DFT results

orthorhombic Ti₄Fe₂As₃ (Amm2, No. 38); PBE; volume 14.6 Å³ per atom
tetragonal La₂MgBi₂ (P4/mbm, No. 127); r2SCAN; density 7.39 g/cm³; energy above competing phases 151 meV/atom; cohesive energy 3.73 eV/atom; states at Fermi level 0.16 per eV per atom
orthorhombic Tl₂Pt₃S₄ (Fmmm, No. 69); HSE06; computed least direct gap 1.68 eV
rhombohedral Ni₃UO₆ (R3̄, No. 148); r²SCAN+rVV10; net moment 0.20 μB per atom